Simulation summary

* TS of the protolysis TaI<sub>5</sub>(g) + CH<sub>3</sub>CH<sub>2</sub>OH(g) → Ta(CH<sub>3</sub>CH<sub>2</sub>O)I<sub>4</sub>(g) + HI(g), singlet path: ωB97X-D3(BJ) r_Ta–I (breaking bond) 3.02 Å, breaking-bond Ta-I MBO 0.55, r_H–O (breaking bond) 1.44 Å, breaking-bond H-O MBO 0.19, length of the developing tantalum–oxygen bond 1.97 Å, Mayer's bond order for the nascent tantalum-oxygen bond 0.89
* homogeneous gas-phase protolytic reaction between Ta(CH<sub>3</sub>O)<sub>5</sub> and HI producing Ta(CH<sub>3</sub>O)<sub>4</sub>I and CH<sub>3</sub>OH: ωB97X-D3(BJ) Ta–I internuclear separation for the new bond in the first-listed product 2.73 Å, Mayer bond order of the new Ta-I bond in the first product 0.91, Hirshfeld charge of Ta in the first product 0.77 e, d(H–O) of the new bond in the second product 0.96 Å, Mayer's bond order for the new hydrogen-oxygen bond in the second-listed product 0.98